With DFT (r2SCAN), we obtain for the (116) surface of tetragonal MnNi2 (space group I41/amd) a CO2 adsorption energy ΔE_ads in the molecular state from r2SCAN of -0.79 eV.
Calculations on the (112) surface of monoclinic Cu6Sn5 (space group C2/c) with DFT (r2SCAN) yield a CO2 adsorption energy ΔE_ads in the molecular state from r2SCAN of -0.09 eV.